Within r2SCAN, monoclinic Y3Mg2In4 [C2/m] (remark: metallic, and in good metals electrons carry most of the heat) is found to have a bulk over shear modulus of 1.44, a longitudinal sound speed of 4.49 km/s, a transverse sound speed of 2.70 km/s, a mean sound speed of 2.98 km/s, a Debye temperature of 303 K and a minimum lattice thermal conductivity of 0.64 W/(m K). monoclinic SrV2SbO8 [C2/m] was studied in r2SCAN+U (remark: metallic, and in good metals electrons carry most of the heat), where its bulk over shear modulus equals 1.62, its longitudinal sound speed equals 4.87 km/s, its transverse sound speed equals 2.84 km/s, its mean sound speed equals 3.15 km/s, its Debye temperature equals 380 K and its minimum lattice thermal conductivity equals 0.97 W/(m K).